titanium indium bismuth arsenide (Ti₁₅In₆Bi₂As) [Fmmm] by r²SCAN+rVV10 (remark: doubtful: it includes the strain energy of another functional's geometry) => formation energy referenced to the I4/mmm phases of Ti₅In₂Bi and Ti₅In₂As 6.312 meV/atom